With transition-state theory on optB88-vdW//r2SCAN+rVV10 (no better than guessing on published processes), we obtain for the initial uptake of HfI4 with no inhibitor on pristine Pt(111) compared to a-SiO2 with a surface OH density of 4.1 per nm² (precursor gas at 10 Pa) (remark: r2SCAN+rVV10 missed its lab check on sticking probabilities; first steps on ideal surfaces, not a film's selectivity; one patch of a glass that a learned potential made; the reference surface relaxed to a lower form; the slab has a lower form; this approach missed its lab check on selectivity; uptake on Pt(111) may be too high) a log10 of the Pt(111)/SiO2 uptake rate ratio at 150 °C of 0.0, a log10 of the Pt(111)/SiO2 uptake rate ratio at 250 °C of 0.0 and a log10 of the Pt(111)/SiO2 uptake rate ratio at 350 °C of 0.0.